PBEsol predicts that B at the Cu/TiN coincidence phase boundary with (111) planes facing each other and Ti-terminated TiN (one solute atom per 0.66 nm², matched at 4:3 surface cells, rotated by 30°, TiN strained by -2.4% and -2.4%) (remark: the same calculation in r2SCAN missed its lab check; an idealized interface, with no sites tried inside the TiN; the conductor would break within itself first) has a free-surface minus interface segregation energy per solute atom (Rice-Wang, negative = embrittling), with the solute on the TiN fracture surface of 0.49 eV.
PBEsol predicts that Mn at the coincidence interface of Ru(0001) with TiN(001) (one solute atom per 1.01 nm², matched at 16:11 surface cells, rotated by 4.3°, TiN strained by 3.1% and -0.2%) (remark: the same calculation in r2SCAN missed its lab check; an idealized interface, with no sites tried inside the TiN) has a Rice-Wang strengthening energy per solute atom (positive = strengthening, negative = embrittling), solute remaining on the Ru surface of 0.15 eV.
r2SCAN predicts that Cu on the Ti sublattice at the Σ5 symmetric tilt grain boundary with (210) boundary plane and [001] tilt axis in rock-salt TiN (one solute atom per 0.80 nm²) (remark: not checked against measurements) has a ΔW_sep per solute atom (Rice-Wang), solute at the most stable site of either fracture surface, negative for embrittlement of -0.44 eV, a change in the Griffith work of interfacial separation due to the solute (most stable site on either fracture surface) of -0.09 J m-2 and an E(solute at its most stable site on either fracture surface) − E(solute substituted in bulk TiN) of -1.33 eV.
r²SCAN+rVV10 gives substitutional Ru_Al at the coincidence boundary between Al3Sc (111) and two graphene sheets (one solute atom per 0.87 nm², matched at 3:16 surface cells, rotated by 30°, graphene strained by 1.8% and 1.8%) (remark: the same calculation in r2SCAN missed its lab check; an idealized interface, with no sites tried inside the graphene; a lower, rearranged form isn't counted) a free-surface minus interface segregation energy per solute atom (Rice-Wang, negative = embrittling), with the solute on the Al3Sc fracture surface of 0.03 eV and a ΔW_sep/A, solute on the Al3Sc fracture surface of 0.01 J m-2.
r2SCAN predicts that boron at the Σ7 (111) twist boundary in face-centered cubic copper (one solute atom per 1.16 nm²) (remark: only its sign was checked against measurements) has a ΔW_sep per solute atom (Rice-Wang), solute at the most stable site of either fracture surface, negative for embrittlement of 0.25 eV and a change in the Griffith work of interfacial separation due to the solute (most stable site on either fracture surface) of 0.03 J m-2.
PBEsol gives Co at the coincidence interface between Ir(111) and bcc Ta(110) (one solute atom per 0.77 nm², matched at 6:5 surface cells, rotated by 19.5°, Ta strained by 0.8% and -1.3%) (remark: the same calculation in r2SCAN missed its lab check; an idealized interface, with no sites tried inside the Ta; the conductor would break within itself first) a Rice-Wang strengthening energy per solute atom (positive = strengthening, negative = embrittling), solute remaining on the Ir surface of -0.10 eV.
PBEsol predicts that Hf at the Σ13 (431)[-111] symmetric tilt grain boundary in bcc Mo (one solute atom per 1.01 nm²) (remark: only its sign in r2SCAN was checked against measurements) has a ΔW_sep per solute atom (Rice-Wang), solute at the most stable site of either fracture surface, negative for embrittlement of 0.01 eV.
PBEsol gives manganese at the coincidence-lattice interface between the (110) face of Mo and the (0001) face of Ti (one solute atom per 1.05 nm², matched at 15:14 surface cells, rotated by 0.4°, Ti strained by 1.4% and -0.6%) (remark: the same calculation in r2SCAN missed its lab check; an idealized interface, with no sites tried inside the Ti; the partner has distorted) a Rice-Wang strengthening energy per solute atom (positive = strengthening, negative = embrittling), solute remaining on the Mo surface of 1.54 eV.
PBEsol predicts that Ru at the Σ5 (310)[001] symmetric tilt grain boundary in bcc W (one solute atom per 0.79 nm²) (remark: only its sign in r2SCAN was checked against measurements) has a ΔW_sep per solute atom (Rice-Wang), solute at the most stable site of either fracture surface, negative for embrittlement of -0.56 eV.
r2SCAN predicts that Al-site Ag at the [001] symmetric tilt Σ5 (310) boundary in the L1₂ intermetallic Al3Sc (one solute atom per 1.06 nm²) (remark: not checked against measurements) has a ΔW_sep per solute atom (Rice-Wang), solute at the most stable site of either fracture surface, negative for embrittlement of 0.36 eV, a change in the Griffith work of interfacial separation due to the solute (most stable site on either fracture surface) of 0.05 J m-2 and an E(solute at its most stable site on either fracture surface) − E(solute substituted in bulk Al3Sc) of -0.19 eV.
RPBE gives the Mn_Ni substitution at the CSL Σ9 (221)[1-10] symmetric tilt boundary in NiAl (CsCl structure) (one solute atom per 0.74 nm²) (remark: not checked against measurements; the cut leaves faces that lie above the crystal's plain ones) a ΔW_sep per solute atom (Rice-Wang), solute at the most stable site of either fracture surface, negative for embrittlement of -0.18 eV.
RPBE predicts that P substituting for Ir at the coincidence interface of IrAl(110) with Ta-terminated WC-type TaN(0001) (one solute atom per 1.14 nm², matched at 9:16 surface cells, rotated by 5.9°, TaN strained by -0.4% and -4.2%) (remark: the same calculation in r2SCAN missed its lab check; an idealized interface, with no sites tried inside the TaN; the conductor would break within itself first) has a free-surface minus interface segregation energy per solute atom (Rice-Wang, negative = embrittling), with the solute on the TaN fracture surface of -2.07 eV.
PBEsol gives Si_Al at the coincidence-site-lattice interface between Al-terminated θ-CuAl2(001) and N-terminated WC-type TaN(0001) (one solute atom per 1.08 nm², matched at 3:15 surface cells, rotated by 15°, TaN strained by 0.1% and -3.7%) (remark: the same calculation in r2SCAN missed its lab check; an idealized interface, with no sites tried inside the TaN; may depend strongly on the coverage; the conductor would break within itself first; the fracture surfaces are metastable) a free-surface minus interface segregation energy per solute atom (Rice-Wang, negative = embrittling), with the solute on the CuAl2 fracture surface of -0.05 eV.
PBEsol predicts that interstitial boron at the Σ = 5 (210)[001] symmetrical tilt grain boundary in fluorite-type NiSi2 (one solute atom per 1.30 nm²) (remark: not checked against measurements; may depend strongly on the coverage; the cut leaves faces that lie above the crystal's plain ones) has a ΔW_sep per solute atom (Rice-Wang), solute at the most stable site of either fracture surface, negative for embrittlement of -0.11 eV.
RPBE predicts that Ag solute at the Σ9(221)[1-10] STGB in fcc Rh (one solute atom per 0.87 nm²) (remark: only its sign in r2SCAN was checked against measurements) has a ΔW_sep per solute atom (Rice-Wang), solute at the most stable site of either fracture surface, negative for embrittlement of -1.11 eV.
r2SCAN predicts that Pt impurity at the Sigma 11 (113) symmetric tilt boundary about [1-10] in fcc Ir (one solute atom per 0.86 nm²) (remark: only its sign was checked against measurements) has a ΔW_sep per solute atom (Rice-Wang), solute at the most stable site of either fracture surface, negative for embrittlement of -0.59 eV and a change in the Griffith work of interfacial separation due to the solute (most stable site on either fracture surface) of -0.11 J m-2.
RPBE predicts that Ag substituting for Si at the coincidence interface of Si-terminated CoSi2(111) with β-Si3N4(0001) (one solute atom per 0.49 nm², matched at 4:1 surface cells, rotated by 0°, Si3N4 strained by -1.2% and -1.2%) (remark: the same calculation in r2SCAN missed its lab check; an idealized interface, with no sites tried inside the Si3N4; depends on the coverage, as the cell is narrow; the fracture surfaces are metastable) has a free-surface minus interface segregation energy per solute atom (Rice-Wang, negative = embrittling), with the solute on the CoSi2 fracture surface of -0.73 eV.
r2SCAN predicts that IrAl (CsCl prototype), Σ3 (111)[1-10] symmetric tilt grain boundary, Mo on Al site (one solute atom per 0.62 nm²) (remark: not checked against measurements; the fracture surfaces are metastable) has a ΔW_sep per solute atom (Rice-Wang), solute at the most stable site of either fracture surface, negative for embrittlement of 0.40 eV, a change in the Griffith work of interfacial separation due to the solute (most stable site on either fracture surface) of 0.10 J m-2 and an E(solute at its most stable site on either fracture surface) − E(solute substituted in bulk IrAl) of -1.98 eV.
RPBE gives hydrogen at the [1-10] tilt Σ3 (111) symmetric coincidence-site-lattice grain boundary in BCC Ta (one solute atom per 0.76 nm²) (remark: only its sign in r2SCAN was checked against measurements) a ΔW_sep per solute atom (Rice-Wang), solute at the most stable site of either fracture surface, negative for embrittlement of -0.42 eV.
RPBE gives (21-31) twin in hcp Ru doped with S at the boundary (one solute atom per 0.93 nm²) (remark: only its sign in r2SCAN was checked against measurements) a Rice-Wang change in work of separation per solute atom, solute left in its as-cleaved position (negative if embrittling) of -2.34 eV.
RPBE gives molybdenum at the coincidence interface of copper (111) with silicon-terminated 3C-SiC(111) (one solute atom per 0.72 nm², matched at 13:9 surface cells, rotated by 13.9°, SiC strained by -1.4% and -1.4%) (remark: the same calculation in r2SCAN missed its lab check; an idealized interface, with no sites tried inside the SiC; the conductor would break within itself first) a Rice-Wang strengthening energy per solute atom (positive = strengthening, negative = embrittling), solute remaining on the Cu surface of 1.03 eV.
r2SCAN predicts that O at the Ir/TiN coincidence phase boundary with (111) planes facing each other and N-terminated TiN (one solute atom per 1.02 nm², matched at 16:13 surface cells, rotated by 13.9°, TiN strained by 0.8% and 0.8%) (remark: this method missed its lab check; an idealized interface, with no sites tried inside the TiN) has a Rice-Wang strengthening energy per solute atom (positive = strengthening, negative = embrittling), solute remaining on the Ir surface of -2.02 eV and a change in ideal work of separation per area, solute remaining on the Ir surface of -0.32 J m-2.
PBEsol gives Ni at the Ir(111)/α-Al2O3(0001) coincidence interface with Al-terminated α-Al2O3 (one solute atom per 0.77 nm², matched at 3:1 surface cells, rotated by 30°, Al2O3 strained by -1.1% and -1.1%) (remark: the same calculation in r2SCAN missed its lab check; an idealized interface, with no sites tried inside the Al2O3; the cell's two interfaces act on each other across the thin layer) a Rice-Wang strengthening energy per solute atom (positive = strengthening, negative = embrittling), solute remaining on the Ir surface of 0.07 eV.
PBEsol predicts that Mo at the coincidence interface of Cu(111) with N-terminated WC-type TaN(0001) (one solute atom per 0.66 nm², matched at 4:3 surface cells, rotated by 30°, TaN strained by -0.6% and -0.6%) (remark: the same calculation in r2SCAN missed its lab check; an idealized interface, with no sites tried inside the TaN; the two sides sheared, so it depends on the coverage; the fracture surfaces are metastable) has a Rice-Wang strengthening energy per solute atom (positive = strengthening, negative = embrittling), solute remaining on the Cu surface of 2.25 eV.